We ran r2SCAN on a pair made of a Sc substitutional on Al and a Zr substitutional on Al (ScAl–ZrAl) in aluminum nitride (AlN) (charge +1, atom: Sc with 5 N at 2.02 to 2.80 Å, part of the defect) and found that its Sc Bader charge q (ground state) is 1.84 e.